Compound; Space group; experimental value; Method; Result
monoclinic Nb4 Ni1 Zr4; C2/m, No. 12; -; DFT (r2SCAN); "density 7.54 g/cm³; energy above competing phases 29 meV/atom; cohesive energy 5.98 eV/atom; states at Fermi level 1.31 per eV per atom"
Hf2BTe MAX phase; -; -; r2SCAN+rVV10; "density 11.11 g/cm³; energy above competing phases -33 meV/atom; cohesive energy 6.43 eV/atom; states at Fermi level 0.47 per eV per atom"
SrAg2GeS4; I-42m; density 4.688 g/cm³ (tetragonal, calculated from X-ray cell); DFT (r2SCAN); "density 4.64 g/cm³; energy above competing phases -19 meV/atom; cohesive energy 3.78 eV/atom"
Cs2CuO2; Immm; -; r2SCAN+U; "density 4.58 g/cm³; energy above competing phases 56 meV/atom"
Pb5InTe4; I4/mmm; -; DFT (PBEsol); "density 8.44 g/cm³; energy above competing phases 80 meV/atom; states at Fermi level 0.36 per eV per atom"
triclinic Li5 N8 V4; P1, No. 1; -; DFT (PBEsol); "density 3.17 g/cm³; energy above competing phases 99 meV/atom; states at Fermi level 0.33 per eV per atom"
tetragonal In2 Ir1 Pd1; P4/mmm, No. 123; -; DFT (r2SCAN); "density 12.83 g/cm³; energy above competing phases 35 meV/atom; cohesive energy 4.37 eV/atom; states at Fermi level 0.22 per eV per atom"
trigonal Cu1 Hf3 Sc1 Te2 Zr2; P3_121, No. 152; -; r2SCAN+rVV10; "density 9.54 g/cm³; energy above competing phases 29 meV/atom; cohesive energy 5.63 eV/atom; states at Fermi level 0.56 per eV per atom"
hexagonal C4 Ti3 W1; P6_3/mmc, No. 194; -; DFT (r2SCAN); "density 7.70 g/cm³; energy above competing phases 3 meV/atom; cohesive energy 7.36 eV/atom; states at Fermi level 0.06 per eV per atom"
tetragonal Hf4 Ir4 Li6 Mg1 Sn5; I-4, No. 82; -; DFT (r2SCAN); "density 10.65 g/cm³; energy above competing phases 136 meV/atom; cohesive energy 4.66 eV/atom"
orthorhombic Cu2 Mg1 O12 Ta2 Ti2; Pnnn, No. 48; -; r2SCAN+U; "density 6.41 g/cm³; energy above competing phases 42 meV/atom"
orthorhombic Cu8 Se11 Si29; Pmm2, No. 25; -; DFT (r2SCAN); "density 3.73 g/cm³; energy above competing phases 59 meV/atom; cohesive energy 4.19 eV/atom; states at Fermi level 0.14 per eV per atom"